| crystal | case | functional | remark | (0/-) charge transition level below the CBM [eV] | (-/2-) charge transition level below the CBM [eV] | (0/-) charge transition level above the VBM [eV] | (-/2-) charge transition level above the VBM [eV] |
|---|---|---|---|---|---|---|---|
| interstitial O in loosely packed, low-density amorphous InGaZnO<sub>4</sub> (4.75 g/cm³) | at a site where it rests at charge 0 as a peroxide ion, with O bonded to Ga at 1.89 Å, In at 2.15 Å, and O bonded to Zn at 2.05 Å, In at 2.22 Å | DD-PBE0 | a learned potential made the glass; not checked against measurements, and a related check on crystals missed; a single hole may be bound too weakly; one site in one model; includes a lasting rearrangement of the glass; a lower form of another sort isn't counted | 1.25 | 2.44 | 2.89 | 1.70 |